Calculated properties

r2SCAN on HSE06 geometries gives B(Si)–C(Si) in beta-trisilicon tetranitride in P6_3/m (charge 0, spin 1/2, about C1 symmetry, nucleus: N with 3 Si at 1.73 Å, 2.8 Å from the atom with the most spin) a quadrupole coupling eQVzz/h of ¹⁴N of -2.25 MHz and a net spin on the atom (in its Voronoi cell) of 0.017 electrons.